Calculated properties

PtHgO2 (space group P21/c), +1% uniaxial strain along [010]
functional: GGA-PBEsol
d_max from O to its first coordination shell: 2.147 Å
average transverse strain: -0.400 %

BiAlO3 (space group Pmm2, #25), pressure: 6 GPa
functional: GGA-PBE
d_max from O to its first coordination shell: 2.191 Å
relative change in volume ΔV/V_0: -7.522 %

SrRuO3 (space group Cmcm, #63), pressure: 5 GPa
functional: GGA-PBEsol
d_max from O to its first coordination shell: 2.019 Å
relative change in volume ΔV/V_0: -2.783 %

NaH2OCl (space group Cmcm, #63), pressure: 4.5 GPa
functional: GGA-PBEsol
d_max from O to its first coordination shell: 0.995 Å
relative change in volume ΔV/V_0: -13.38 %

Ta2O5 (space group Cm, #8), shear strain of +4.5% between the [100] and [010] directions
functional: r²SCAN
remark: doubtful: the result may have an error that comes from the set-up or the analysis
d_max from O to its first coordination shell: 2.536 Å

GeSiO4 (space group Fmmm, #69), pressure: 12 GPa
functional: r²SCAN
d_max from O to its first coordination shell: 1.682 Å
relative change in volume ΔV/V_0: -8.627 %

Pb2ZrTiO6 (space group Pmm2, #25), -0.5% (001) biaxial strain
functional: r²SCAN
d_max from O to its first coordination shell: 2.112 Å

NbWV2O8 (space group P2/m, #10), ε_[100] = -1.5%, uniaxial
functional: GGA-PBE
d_max from O to its first coordination shell: 2.030 Å
average transverse strain: 0.571 %

Sn2GeSiO8 (space group Cmm2, #35), +2% (001) biaxial strain
functional: GGA-PBE
d_max from O to its first coordination shell: 2.090 Å
out-of-plane strain ε_⊥ for the (001) orientation: -1.093 %

NbTi3O8 (space group P2/m, #10), +2% (010) biaxial strain
functional: r²SCAN
d_max from O to its first coordination shell: 2.050 Å
out-of-plane strain ε_⊥ for the (010) orientation: -1.319 %

goethite (HFeO2) (space group Pnma), +1.5% biaxial strain in the (001) plane
functional: GGA-PBE
remark: not the ground state
d_max from O to its first coordination shell: 1.997 Å
out-of-plane strain ε_⊥ for the (001) orientation: -0.428 %

Ga3AlO6 (space group Cm), +1.5% uniaxial strain along [001]
functional: GGA-PBE
d_max from O to its first coordination shell: 2.106 Å
average transverse strain: -0.467 %

TiMoN2O2 (space group C2/m), +1% biaxial strain in the (010) plane
functional: GGA-PBEsol
d_max from O to its first coordination shell: 1.941 Å
out-of-plane strain ε_⊥ for the (010) orientation: -0.619 %

WMoO6 (space group P2_1/m, #11), -1% (001) biaxial strain
functional: GGA-PBEsol
d_max from O to its first coordination shell: 1.897 Å
out-of-plane strain ε_⊥ for the (001) orientation: 0.831 %

SnSi2O6 (space group C222), +1.5% biaxial strain in the (100) plane
functional: GGA-PBE
d_max from O to its first coordination shell: 1.634 Å
out-of-plane strain ε_⊥ for the (100) orientation: -1.285 %

CaCO3 (space group Pnma)
functional: r²SCAN
d_max from O to its first coordination shell: 1.295 Å